Computed values

When Li on In's site in In7AlAs8 (F-43m) is calculated with a hydrogen-like model (on r2SCAN+rVV10's band mass) (remark: a hydrogen-like estimate), the acceptor ionisation energy (E<sub>A</sub> − E<sub>V</sub>) is 0.04 eV and the depth of the deepest CTL from the closest band edge is 0.14 eV.
We ran a hydrogen-like model (on r2SCAN's band mass) on magnesium in an interstitial position in GaCuOS (P2<sub>1</sub>/c) (remark: a hydrogen-like estimate) and found that its E<sub>C</sub> − E<sub>D</sub> is 0.03 eV and its depth of the deepest CTL from the closest band edge is 0.12 eV.